Simulation summary

DD-RSH-CAM predicts that Ca substituting for Ga in GaP (gallium phosphide) has a distance between Ca and its nearest neighbor P in the +1 charge state of 2.71 Å, a Δr(Ca) from the lattice site, q = +1 of 1.00 Å, a distance between Ca and its nearest neighbor P in the 0 charge state of 2.61 Å, a Δr(Ca) from the lattice site, q = 0 of 0.69 Å, a distance between Ca and its nearest neighbor P in the -1 charge state of 2.58 Å and a Δr(Ca) from the lattice site, q = -1 of 0.21 Å.